DFT results

crystal; space group; theory; volumetric mass density [g/cm³]; energy relative to competing phases [meV per atom]; cohesion energy [eV per atom]; electronic DOS g(EF) [per eV per atom]
Ti5N2; C2/c; r²SCAN; 4.83; 30; 5.92; 0.52